CsVO2(SO4) in Pbcm
functional: DFT-r2SCAN
volume: 16.4 Å³/atom

Y3SiN4H in I4/mcm
functional: DFT-r2SCAN
shear modulus: 117 GPa
Young's modulus: 285 GPa

Rh3Mn2CoO8 in R-3m
functional: DFT-r2SCAN
largest atomic moment: 3.89 μB
magnetisation: 0.00 T
lead of parallel spins over the best other order: -16 meV per magnetic atom

CaMg5Ni2O8 in I4/mmm
functional: r²SCAN+U+rVV10, without spin-orbit coupling, averaged at 300 K, over all directions
mean hole mass: 1.34 mₑ

Ta7Ni3O20 in P-1
functional: DFT-r2SCAN
remark: the magnetic order is undecided
largest atomic moment: 1.66 μB
magnetisation: 0.07 T
lead of parallel spins over the best other order: 0.0 meV per magnetic atom

K4Mg3ZnP4 in P-42m
functional: the study of doping limits (r²SCAN, against HSE06's band edges)
p-type doping limit above the valence-band top: -0.21 eV
n-type doping limit below the conduction-band bottom: 0.14 eV
higher doping limit: 0.14 eV

Zn2InSbN4 in Pmn21
functional: r²SCAN+rVV10
formation energy: -0.08 eV/atom

NaCu6Rh9O18 in P31m
functional: DFT-r2SCAN
remark: the magnetic order is undecided
largest atomic moment: 0.17 μB
magnetisation: 0.00 T
size of the spin polarisation at Fermi level: 3 %
lead of parallel spins over the best other order: -1 meV per magnetic atom

NbCaNaKAs3 in Pnma
functional: DFT-r2SCAN
volume: 26.9 Å³/atom

GaAlB2O6 in R-3
functional: r²SCAN+rVV10
density: 4.35 g/cm³
energy above competing phases: -2 meV/atom
cohesive energy: 6.36 eV/atom

CoCrP in P-62m
functional: DFT-r2SCAN
volume: 11.5 Å³/atom

InTlF4 in P2_1/m
functional: r²SCAN+rVV10
volume: 16.4 Å³/atom

Ho2(SeO3)3 in P63/m, (10-11) surface
functional: r²SCAN+rVV10
remark: 4f levels left out
semilocal electron affinity: 2.00 eV
semilocal ionisation energy: 7.20 eV

Zr19ScSb12N3Br in P312
functional: DFT-r2SCAN
shear modulus: 57 GPa
Young's modulus: 146 GPa

Ba7ThTa15MoO48 in P3
functional: DFT-r2SCAN
volume: 15.3 Å³/atom

BiBeSrH in R-3m
functional: DFT-r2SCAN
density: 6.09 g/cm³
cohesive energy: 3.10 eV/atom

AlNdSrGeO6 in P4/n
functional: DFT-r2SCAN
volume: 10.8 Å³/atom

TiGeO3 in R-3
functional: r²SCAN+U+rVV10
computed band gap: 1.27 eV

Hf6N in Pmma, (302) facet
functional: DFT-r2SCAN
surface energy: 2.10 J/m2

ordered W0.5Mo0.5O3 in P2_1/c
functional: DFT-r2SCAN
remark: no self-trapped carrier was found
electron self-trapping energy: 0.00 eV

Bi3AsO6 in C2/m
functional: DFT-r2SCAN
density: 8.08 g/cm³
energy above competing phases: 73 meV/atom
cohesive energy: 3.92 eV/atom

Pb3Ti2W2O13 in Fmm2
functional: r²SCAN+rVV10
magnetic moment: 0.00 μB/atom

Al3FeNbSc in Cm
functional: DFT-r2SCAN
mean energy of a set of vacancies: 1.85 eV

MnZnO2 in R-3m, ion: H, by: interstitial, directions: 1
functional: r²SCAN+U (on a learned potential's structures, which DFT didn't relax again where its forces were small, with any size correction from that potential's own relaxations)
migration barrier for interstitial H along the easiest path: 0.37 eV